Simulation summary

r²SCAN+rVV10 gives a gain peak (mostly the umbrella of CH3 bonded to Si) in the infrared difference spectrum (after less before, reacting groups only, field normal to the surface, 20 cm-1 line width) of the step Ge-H* + SiMe3(NMe2) → Ge-SiMe3* + HNMe2 on (2×1)-reconstructed Ge(100) surface with each dimer atom capped by a single H (1.3 nm² surface cell) (remark: not checked against measurements; the product may have lower forms) an IR intensity gain per cell, expressed as a single line of equal peak height of 4.8 km/mol.
r2SCAN predicts that SiC in F-43m (constant hydrostatic P = 4 GPa, tension ∥ [100], other σ_ij relaxed, σ and ε referenced to the state under P alone) has an enthalpy change ΔH at a tensile strain of 15% of 266.2 meV/atom, an enthalpy change ΔH at a tensile strain of 17.5% of 361.7 meV/atom, an enthalpy change ΔH at a tensile strain of 20% of 470.3 meV/atom, an enthalpy change ΔH at a tensile strain of 22.5% of 591.1 meV/atom, an enthalpy change ΔH at a tensile strain of 25% of 722.9 meV/atom and an enthalpy change ΔH at a tensile strain of 27.5% of 864.5 meV/atom.